Calculated properties

| compound | case | functional | remark | formation energy from the bulk rutile polymorph (P42/mnm) [meV per cation] | bulk transformation energy from rutile (P42/mnm) to the polymorph from which the slab was cut [meV per cation] |
|---|---|---|---|---|---|
| free-standing (111)-cut slab of Pbca TiO2 (brookite) containing 3 layers of metal atoms | bare slab, Miller indices for a 9.2 × 5.4 × 5.1 Å cell | r²SCAN+rVV10 | not checked against measurements; these methods wrongly put other TiO2 phases below rutile | 444.4 | -15.8 |